DFT results

PtRh2YB (space group P4/mmm) / DFT (r2SCAN) / B 2p orbital occupancy per atom 2.5 / normalized first moment of the occupied B 2p projected density of states about EF -5.20 eV
Au6YCa5 (space group Immm) / DFT (r2SCAN) / elastic tensor component C44 25.4 GPa / elastic tensor component C55 22.3 GPa / elastic tensor component C66 25.5 GPa
BeCdSe2 (space group Cm) / DFT (r2SCAN) / conduction-band density-of-states effective mass 0.18 mₑ / effective density of states at the conduction band edge at 300 K 2e+18 cm⁻³ / energy difference between the first and second conduction bands 0.80 eV / effective mass of holes 0.51 mₑ / hole DOS mass mdh 1.0 mₑ / valence-band effective DOS at 300 K 2.6e+19 cm⁻³
Cu2Y3 (space group P4/mbm) / DFT (r2SCAN) / Fermi-level DOS projected onto Y 4d orbitals (per eV per Y atom) 1.17 / Fermi-level DOS projected onto Cu 3d orbitals (per eV per Cu atom) 0.097